First-principles data

formula, symmetry, method, remark, result
La6As2SbBi3, No. 12, hybrid DFT (HSE06), -, cell volume per atom 33.8 A^3/atom
MgPb2S3, Immm, hybrid DFT (HSE06), -, calculated direct band gap 1.900 eV
BeAg2SnS4, No. 82, PET-OMat-S (machine-learned potential), -, cell volume per atom 21.6 A^3/atom
Hg4SSe2Te, No. 121, LAK, doubtful: it includes the strain energy of another functional's geometry, ΔE_f -0.03 eV/atom